Simulation summary

Task: estimate the DFT (r2SCAN) result for Ag1 Al3 Co1 Ni1 [I4/mmm].
Answer: theoretical density 6.492 g/cm^3, average nearest-neighbor distance ⟨d_NN⟩ 2.509 Å, a-axis length 4.038 Å, cell length c 19.23 Å, average distance from Co to its 8 nearest neighbors 2.465 Å and average distance from Ni to its 8 nearest neighbors 2.465 Å

Q: What does DFT (r2SCAN) give for the point defect Cd_In (11-fold site) in In3 Y2 [Fdd2] (substitution level 1/18)?
A: The energy of substitution is 0.4 eV.

Q: What does vdW-DF2 give for the point defect In_Ru in Ca2 O7 Ru2 [I4_1/amd] (substitution level 1/8) (remark: doubtful: it includes the strain energy of another functional's geometry)?
A: The energy of substitution is 1.1 eV.

Q: What does hybrid DFT (HSE06) give for K2 Li1 P1 [Cmcm]?
A: The calculated band-gap energy is 1.3 eV.